Simulation summary

Formula & Space group & Case & Theory & Result & measured \\
\hline
La2Co2S5 & Pm & - & r²SCAN+rVV10 & density 4.65 g/cm3; ΔE vs. competing phases 60 meV/atom; cohesion energy 5.33 eV/atom & - \\
Ni$_{2}$ScO$_{3}$ & #11 & - & r²SCAN+U & density 5.13 g/cm3; ΔE vs. competing phases 222 meV/atom & - \\
Mg$_{4}$In$_{2}$O$_{6}$(O$_{2}$) & #2 & - & r²SCAN & density 4.64 g/cm3; ΔE vs. competing phases 163 meV/atom; cohesion energy 4.65 eV/atom & - \\
BaPbCr$_{2}$O$_{5}$ & #11 & - & r²SCAN+U & density 7.11 g/cm3; ΔE vs. competing phases 133 meV/atom & - \\
Ca$_{3}$CTe & #139 & - & r²SCAN & density 2.99 g/cm3; ΔE vs. competing phases 254 meV/atom; cohesion energy 3.84 eV/atom; DOS at the Fermi level 0.55 per eV per atom & - \\
BaCo2SnN2 & Pmmn & - & r²SCAN & density 5.73 g/cm3; ΔE vs. competing phases 259 meV/atom; cohesion energy 4.14 eV/atom; DOS at the Fermi level 0.08 per eV per atom & - \\
BaPd$_{3}$Si$_{5}$ & #12 & - & r²SCAN & density 5.69 g/cm3; ΔE vs. competing phases 36 meV/atom; cohesion energy 4.69 eV/atom; DOS at the Fermi level 0.28 per eV per atom & - \\
Ba2SrGe2 & P21/c & - & r²SCAN & density 4.69 g/cm3; ΔE vs. competing phases 32 meV/atom; cohesion energy 3.38 eV/atom; DOS at the Fermi level 0.53 per eV per atom & - \\
HfTiMnNiSi$_{2}$ & #11 & - & r²SCAN+rVV10 & density 7.75 g/cm3; ΔE vs. competing phases 19 meV/atom; cohesion energy 5.73 eV/atom; DOS at the Fermi level 0.35 per eV per atom & - \\
VN & #215 & spin polarisation off & r²SCAN & density 6.26 g/cm3; cohesion energy 5.91 eV/atom; DOS at the Fermi level 0.604 per eV per atom & VN (cubic, Fm-3m): density 6.11 g/cm³; VN (rock-salt, Fm-3m): cohesive energy 6.25 eV per atom \\
W$_{20}$AlSi$_{9}$ & #97 & - & r²SCAN & density 15.11 g/cm3; cohesion energy 6.94 eV/atom; DOS at the Fermi level 0.483 per eV per atom & - \\
BaGa$_{5}$Si$_{3}$ & #57 & - & r²SCAN & density 4.93 g/cm3; ΔE vs. competing phases 78 meV/atom; cohesion energy 3.56 eV/atom; DOS at the Fermi level 0.19 per eV per atom & - \\
NiRhTe$_{4}$ & #14 & - & r²SCAN & density 8.21 g/cm3; ΔE vs. competing phases 44 meV/atom; cohesion energy 3.50 eV/atom; DOS at the Fermi level 0.49 per eV per atom & - \\
FeSi$_{2}$O$_{6}$ & #5 & - & r²SCAN+U & density 2.83 g/cm3; ΔE vs. competing phases 203 meV/atom & - \\
Hf(CO3)2 & Pbcn & no spin & r²SCAN+rVV10 & density 4.28 g/cm3; cohesion energy 6.53 eV/atom & - \\
Ga$_{2}$O & #7 & - & r²SCAN & density 5.45 g/cm3; ΔE vs. competing phases 53 meV/atom; cohesion energy 3.97 eV/atom; DOS at the Fermi level 0.12 per eV per atom & Ga2O (phase not stated): density 4.77 g/cm³ \\